optPBE-vdW predicts that zirconium monosilicide (No. 225) has a formation enthalpy of -0.69 eV per atom. In experiments on ZrSi (phase not stated), the formation enthalpy is -159 kJ/mol. AM05 gives Zr2SeS (Imma) a formation enthalpy of -1.43 eV per atom. HSE06 hybrid DFT predicts that TiCu2 (Cmcm) has a formation enthalpy of -0.06 eV per atom. HSE06 hybrid DFT gives KRbNaBiF$_6$ (No. 216) a formation enthalpy of -2.68 eV per atom.